Compound & Symmetry & System & Method & Remark & Result \\
\hline
rhombohedral Pb4SSeTe2 & R3m & substitutional Al impurity at the Pb site (next to 3 Se and 3 Te), Al doping level: 6.25% & GGA-PBE & - & calculated widest gap near the Fermi level 0.477 eV; calculated gap between filled and empty levels 0.000 eV \\
tetragonal Si4C & I-4m2 & substitutional Sb impurity at the Si site (site 5 of 5), Sb doping level: 2.5% & GGA-PBEsol & - & density of states within about 0.4 eV of the Fermi level 0.128 states/eV per atom \\
antifluorite Rb2S & Fm-3m & - & GGA-PBE & - & highest zone-centre vibration of the computed cell 172.0 cm⁻¹ \\
(010)-oriented monoclinic Pb3Cd2Se5 surface & C2/m & film thickness 6.0 Å & DFT-LDA & doubtful: it includes the strain energy of another functional's geometry & surface energy 0.32 J/m² \\
hexagonal ordered W0.75Mo0.25S2 & P-6m2 & substitutional Sb impurity at the S site (site 2 of 4), 1 of 24 replaced & r2SCAN+D3(BJ) & - & substitution energy 3.07 eV \\
Cs3SbAsI9 & P3m1 & - & r²SCAN & - & hole mass (harmonic mean over directions) 1.132 m_e; energy of mixing from Cs3Sb2I9 and Cs3As2I9 in the P-3m1 structure -1.548 meV/atom \\
(001)-oriented clinopyroxene MgGeO3 surface & - & film thickness 10.2 Å & GGA-PBEsol & - & mean distance to the nearest neighbour 1.807 Å; distance between the film's outermost nuclei 9.068 Å; shortest distance between two atoms 1.721 Å \\
C & - & substitutional B atom in a sheet, B doping level: 3.12% & GGA-PBE & doubtful & work function 4.96 eV \\
ZnSiN2 & R3m & - & MACE-MPA-0 (machine-learned potential) & - & shear modulus (Hill average) 86.74 GPa; Young's modulus (Hill average) 221.0 GPa; elastic constant C11 294.4 GPa; elastic constant C12 105.5 GPa; elastic constant C13 75.35 GPa; elastic constant C33 367.8 GPa \\
hexagonal Na3P & P63/mmc & Ge substituting for P, 1 in 6 & HSE & - & calculated widest gap near the Fermi level 0.278 eV; calculated gap between filled and empty levels 0.000 eV; net spin moment of the cell 1 μB; largest spin moment on one atom 0.266 μB \\
W & Im-3m & Mo substituting for W, 1 in 32 & revPBE & - & density of states within about 0.4 eV of the Fermi level 0.458 states/eV per atom \\
orthorhombic GaB2N3 & Imm2 & - & PET-OMat-S (machine-learned potential) & - & volume 7.6 Å³ per atom \\